Calculations on BaZnSe2 [P3m1] (at 1 gigapascals) with HSE06@PBE yield a theoretical band gap of 1.36 eV.

With PBE, we obtain for PbSi2 [C2/m] (+1.6% biaxial strain in the (001) plane) a theoretical band gap of 0.00 eV.

With HSE06@PBE, we obtain for In2PAs [Ama2] a theoretical band gap of 0.77 eV.

Calculations on In5AlAs6 [Cm] with HSE06+D3(BJ) yield a theoretical band gap of 0.72 eV.

With mBJ, we obtain for Cd5S2Se2Te [I-4m2] a theoretical band gap of 1.67 eV.

Calculations on B2 ZrRh with vdW-DF-C09 yield a theoretical band gap of 0.00 eV. When ZrRh (phase not stated) is measured, the band gap is 0 eV (a metal, no gap).

Calculations on MgHgZnS3 [P3m1] (on the lattice of CdHgZnS3) with PBEsol yield a theoretical band gap of 0.79 eV.

Calculations on Sn3GeSe4 [Pm] with GW (G0W0@PBE) yield a theoretical band gap of 0.78 eV.

With PBE, we obtain for TaNbCo3Ga [P-6m2] (-1.6% uniaxial deformation along [0001]) a theoretical band gap of 0.00 eV.

Calculations on Hg7S5Se2 [I-4m2] (on the lattice of Cd7S5Se2) with PBEsol yield a theoretical band gap of 0.00 eV.

With PBE+D3(BJ), we obtain for Sn2Pt2S7Se [Cm] a theoretical band gap of 0.70 eV.

Calculations on brookite TiO2 [Pbca] (-1% uniaxial deformation along [001]) with HSE06 yield a theoretical band gap of 3.78 eV. In experiments on unstrained TiO2 (brookite, Pbca), the band gap is 3.0 eV.

With HSE06, we obtain for TiSi2O6 [C222] (+2% uniaxial deformation along [100]) a theoretical band gap of 6.03 eV.

With HSE06@PBE, we obtain for HgZnS2 [P6_3mc] (at 3 gigapascals) a theoretical band gap of 1.46 eV.

With PBEsol, we obtain for MnCoNi6 [P4/mmm] (+1.6% biaxial strain in the (001) plane) a theoretical band gap of 0.00 eV.

With PBEsol, we obtain for Cd2SeTe [P3m1] a theoretical band gap of 0.24 eV.

With GW (G0W0@PBE), we obtain for B1 LiF a theoretical band gap of 13.74 eV. Experiment gives it a band gap of 13.6 eV (NaCl structure).

With revPBE, we obtain for TiCrCN [P4/mmm] (remark: not the ground state) a theoretical band gap of 0.00 eV.

With PBEsol, we obtain for a two-dimensional crystal of NiCl2 (lattice parameters set to ZnCl2 values) a theoretical band gap of 1.03 eV.

Calculations on MnSbO3 [R3m] (under biaxial strain of -1% in the (0001) plane) with RPBE yield a theoretical band gap of 0.00 eV.

Calculations on Pb3Si7 [R3m] with rVV10 yield a theoretical band gap of 0.00 eV.

With LDA, we obtain for Co2Ag3Cu [P2/m] (+2.25% shear strain between [100] and [010]) a theoretical band gap of 0.00 eV.

Calculations on HgSiBi2 [P3m1] with PBEsol yield a theoretical band gap of 0.00 eV.

With vdW-DF-cx, we obtain for CsCl-type SnSb [Pm-3m] a theoretical band gap of 0.00 eV. In the lab, SnSb (phase not stated) shows a band gap of 0 eV (a metal, no gap).